Calculated properties

URb₂Cl₄F₂ (C2/m, #12) by r2SCAN+U -> average volume per atom 27.5 Å³ per atom
HfYLiS₄ (Imma, #74) by hybrid DFT (HSE06) -> theoretical direct band gap 2.25 eV, theoretical band gap with SOC 2.23 eV, theoretical minimum direct band gap with spin-orbit coupling 2.23 eV
RhRb₂O₄ (C2/m, #12) by DFT (r2SCAN) -> m*_DOS (electrons) 14 m₀, effective density of states in the conduction band at room temperature 1.3e+21 cm⁻³, spacing of the two lowest conduction bands in the spin channel of the CBM 0.00 eV, effective mass of a hole (m*h) 30 m₀, hole density-of-states effective mass 15 m₀, effective density of states at the valence band edge at room temperature 1.4e+21 cm⁻³
VCeBr₆ (C2/m, #12) by r2SCAN+U+rVV10 -> closest V–Br contact distance 2.61 Å, closest Ce–Br contact distance 2.78 Å
aluminium oxide (Al₂O₃) (P2₁/c, #14) by DFT (r2SCAN) -> E_form -3.20 eV atom⁻¹; vs experimental value: Al2O3 (α, R-3c): formation enthalpy = -1669.8 kJ/mol (298 K)
yavapaiite-type SrGeP₂O₈ (C2/m, #12) by hybrid DFT (HSE06) -> theoretical direct band gap 6.64 eV, theoretical band gap with SOC 6.47 eV
YFe4Ge2 (P42/mnm) by DFT (r2SCAN) -> average QTAIM atomic volume of Y 15.2 Å³, average QTAIM atomic volume of Fe 13.2 Å³, average QTAIM atomic volume of Ge 19.1 Å³
RbVO2(IO3)2 (P-1) by hybrid DFT (HSE06) -> theoretical Eg 4.25 eV
ordered AuGa₀.₅Al₀.₅ (P2₁/c, #14) by DFT (r2SCAN) -> average QTAIM charge of Au -1.25 e, average QTAIM charge of Ga 0.59 e, average QTAIM charge of Al 1.90 e
Sn₂Au (R3̄m, #166) by DFT (r2SCAN) -> E_form -0.04 eV atom⁻¹; vs experimental value: Sn2Au (Pbca): formation enthalpy = -10.14 kcal/mol, or -0.1466 eV/atom (298.15 K)
Ag₃SbSe₄ (I4̄2m, #121) by r2SCAN+rVV10 -> total DOS at the Fermi energy calculated with SOC 0.00 per eV per atom
ZnNi₂Ba (R3̄m, #166) by DFT (r2SCAN) -> interband part of Im ε(ω) at a photon energy of 0.5 eV 23, interband part of Im ε(ω) at a photon energy of 0.75 eV 20, interband part of Im ε(ω) at a photon energy of 1 eV 16, interband part of Im ε(ω) at a photon energy of 1.25 eV 15, interband part of Im ε(ω) at a photon energy of 1.5 eV 18, interband part of Im ε(ω) at a photon energy of 2 eV 14
InAuYb (P6̄2m, #189) by DFT (r2SCAN) -> reflectivity (450 nm) 56 %, reflectivity (550 nm) 60 %, reflectivity (633 nm) 63 %, reflectivity (650 nm) 62 %
K3Ho(PO4)2 (P21/m) by DFT (r2SCAN) -> m*_DOS (electrons) 0.57 m₀, effective density of states in the conduction band at room temperature 1.1e+19 cm⁻³, CB1–CB2 separation 0.48 eV, effective mass of a hole (m*h) 9.9 m₀, hole density-of-states effective mass 17 m₀, effective density of states at the valence band edge at room temperature 1.8e+21 cm⁻³
Bi₂MoO₁₀Te₂ (C2/c, #15) by r2SCAN+rVV10 -> hole effective mass along a direction 11° from [101̄] 1.6 m₀, hole effective mass along a direction 13° from [101] 2.0 m₀, mh* along b 4.0 m₀
CuMn2(PO4)2 (P-1) by hybrid DFT (HSE06) -> theoretical direct band gap 2.79 eV
MgPt3 (Pm-3m) by DFT (r2SCAN) -> G 85.8 GPa, elastic modulus 226 GPa, ν 0.32, theoretical density 16.7 g/cc, hydrostatic bulk modulus 205 GPa, A^U 0.54
Bi₂LuO₄Cl (P4/mmm, #123) by hybrid DFT (HSE06) -> theoretical direct band gap 2.77 eV, theoretical band gap with SOC 2.28 eV, theoretical minimum direct band gap with spin-orbit coupling 2.57 eV
LiVOsSi (F-43m) by DFT (r2SCAN) -> theoretical direct band gap 1.10 eV, theoretical band gap with SOC 0.23 eV
Bi₂Y₃As (I4/mmm, #139) by r2SCAN+rVV10 -> interband part of Im ε(ω) at a photon energy of 0.5 eV 10, interband part of Im ε(ω) at a photon energy of 0.75 eV 4.5, interband part of Im ε(ω) at a photon energy of 1 eV 7.2, interband part of Im ε(ω) at a photon energy of 1.25 eV 14, interband part of Im ε(ω) at a photon energy of 1.5 eV 13, interband part of Im ε(ω) at a photon energy of 2 eV 12
Am2AtBr3 (P63mc) by hybrid DFT (HSE06) -> theoretical direct band gap 1.88 eV
SrZnCrP₂O₈ (P1̄, #2) by r2SCAN+U -> G 42.5 GPa, elastic modulus 110 GPa, ν 0.29, theoretical density 4.22 g/cc, hydrostatic bulk modulus 84.6 GPa, A^U 0.98
KHg2Br4 (P1) by r2SCAN+rVV10 -> closest Hg–Br contact distance 2.47 Å, closest K–Br contact distance 3.25 Å
Pd₃RhBa₆ (P2₁/c, #14) by DFT (r2SCAN) -> average QTAIM charge of Ba 1.05 e, average QTAIM charge of Rh -1.71 e, average QTAIM charge of Pd -1.52 e
CaLuAgS3 (C2/m) by r2SCAN shifted to the HSE06 gap -> theoretical offset of the absorption onset above the band gap 1.02 eV, optical absorption edge at 10 μm⁻¹ (direct transitions only) 3.71 eV, linear absorption coefficient (direct transitions, 589 nm) 0.10 per μm, ideal PCE at 0.5 μm absorber thickness (direct transitions only) 8.7 %
In₂AuPt₂ (Immm, #71) by DFT (r2SCAN) -> real dielectric function ε1(633 nm) -1.4, imaginary part of the dielectric constant at a wavelength of 633 nm 10
AmCsCl₃ (P4/mbm, #127) by r2SCAN+rVV10 -> closest Am–Cl contact distance 2.82 Å, closest Cs–Cl contact distance 3.51 Å
SnRh₂Te (P2₁/c, #14) by DFT (r2SCAN) -> 46 component of the elastic stiffness tensor in Voigt notation -1.8 GPa
Hf4CuC3 (P63/mmc) by DFT (r2SCAN) -> theoretical Eg 0.00 eV
Sn₂Sr₃S₇ (Pbam, #55) by DFT (r2SCAN) -> number of 5s electrons per tin atom in filled states 1.2, centre of gravity of the occupied Sn 5s states with respect to the top of the valence band -7.93 eV, number of 5p electrons per tin atom in filled states 2.0, number of 3p electrons per sulfur atom in filled states 5.0, centre of gravity of the occupied S 3p states with respect to the top of the valence band -1.69 eV
Ni₂Co (I4/mmm, #139) by DFT (r2SCAN) -> average volume per atom 10.6 Å³ per atom
Pt₂ZrScLa₂ (Ibam, #72) by DFT (r2SCAN) -> average QTAIM atomic volume of La 26.5 Å³, average QTAIM atomic volume of Sc 11.8 Å³, average QTAIM atomic volume of Zr 15.7 Å³, average QTAIM atomic volume of Pt 36.0 Å³